First-principles data

compound & system & method & remark & result \\
\hline
8-formula-unit SrTiO$_{3}$ perovskite supercell with 4 Ba substituted for Sr & one quasi-random cell, (111) film clamped to the lattice of SrRuO3, space group Cc, pseudocubic axes a ≤ b ≤ c, single domain at 0 K and fixed strain & r²SCAN+rVV10 with PBEsol's Born charges and ε∞ & this method missed its lab check; for one orientation of the dopants; seems to include a switch that may be irreversible; the cell is polar, so this may be a frozen ferroelectric's response; omits the quantum motion that keeps real SrTiO3 non-polar & effective out-of-plane k value over ±1 MV/cm 353; out-of-plane polarization change ΔP$_{⊥}$ under a field of 1 MV/cm applied in the stiffer sense 6.05 μC cm⁻²; out-of-plane W$_{st}$ at 1 MV/cm (stiffer field polarity) 2.86 J/cm³ \\
TiO$_{2}$:Lu,H (rutile, 1 Lu_Ti + 1 H_i in 16 f.u.) & configuration: lowest energy found, geometry: stress-free, space group: P1, axes: ideal rutile with a ≤ b, single domain, 0 K, fixed strain & r²SCAN+rVV10 with PBEsol's Born charges and ε∞ & this method missed its lab check; the rutile cell can't hold a distortion that may lower it; the cell is polar, so this may be a frozen ferroelectric's response; undoped rutile TiO2 comes out much too soft & effective k value along c over ±1 MV/cm 256; ΔP$_{c}$ at 1 MV/cm (E ∥ c, stiffer sense) 17.45 μC cm⁻²; stored energy per unit volume at 1 MV/cm applied along c in the stiffer sense 7.75 J/cm³; ΔP$_{c}$ at 1 MV/cm (E ∥ c, softer sense) 27.74 μC cm⁻²; energy stored per unit volume at 1 MV/cm with the field along c in the more easily polarised sense 10.93 J/cm³ \\
anatase TiO$_{2}$ with 4 P_Ti + 1 Ti vacancy per 16 f.u. & stress-free P1 cell, most stable atomic arrangement found, axes from the ideal anatase lattice (a ≤ b), evaluated for a single domain at 0 K with strain clamped & DFT-PBEsol & the same calculation in r2SCAN+rVV10 missed its lab check & dielectric constant along a between fields of ±1 MV/cm 33.7; P$_{ind}$ at 1 MV/cm along the less polarizable of +a and −a 2.77 μC cm⁻²; ESD at 1 MV/cm along a (stiffer bias polarity) 1.33 J/cm³; ΔP$_{a}$ at E = 1 MV/cm (softer polarity) 3.03 μC cm⁻²; ESD at 1 MV/cm along a (softer bias polarity) 1.49 J/cm³ \\
Ba$_{4}$Ti$_{3}$O$_{10}$ (Ruddlesden-Popper) & (001) film at 0% biaxial strain, space group Fmm2, the ideal Ruddlesden-Popper cell's axes a ≤ b, single domain at 0 K and fixed strain & DFT (LDA) & the same calculation in r2SCAN+rVV10 missed its lab check; the cell is polar, so this may be a frozen ferroelectric's response & effective out-of-plane k value over ±1 MV/cm 37.0; induced out-of-plane polarisation at a field of 1 MV/cm 3.19 μC cm⁻²; volumetric energy storage density (ESD) at 1 MV/cm applied across the film thickness 1.59 J/cm³ \\